Simulation summary

DD-PBE0 on HSE06 geometries run on wurtzite gallium nitride (P63mc, #186), Ni interstitial defect, charge +1, spin 1/2, about Cs symmetry, nucleus: Ga with 4 N at 1.90 to 2.10 Å and 1 Ni at 2.31 Å, 2.31 Å from the atom with the most spin, mean of 2 alike (remark: the isotropic part lacks core polarization) finished: gallium-69 contact hyperfine constant = -33.8 MHz, ⁶⁹Ga anisotropic hyperfine parameter b (A∥ = a + 2b) = 2.98 MHz